Simulation summary

Calculations on Mg3N2O8 (P21/c) (uniaxially strained by +1% along [001]) with PBE+D3 (remark: doubtful) yield a hole mass (harmonic mean over directions) of 7.424 m_e.